Calculated properties

## AlMe2Cl adsorbed on bare rutile GeO2(110), non-dissociative adsorption, θ = 0.93 nm⁻²
r2SCAN+rVV10 results
remark: not checked against measurements; depends on the slab's thickness; counts from the monomer, though the vapour can be largely dimers; at best metastable, as a reacted form is lower in r2SCAN+rVV10
adsorption energy, negative when adsorption is favourable: -2.38 eV